Computed values

HSE06+D3(BJ) predicts that H4SnP2F2 in C2/m, #12 (biaxial ε∥ = -3%, (001) plane) has a volume of 13.7 A^3/atom.